MACE-MPA-0 (machine-learned potential) predicts that an As substitutional on Si (As$_{Si}$) in WTi$_{2}$C$_{2}$Si [P6$_{3}$/mmc, No. 194] (1-in-8 replacement) has an energy of substitution of -0.27 eV.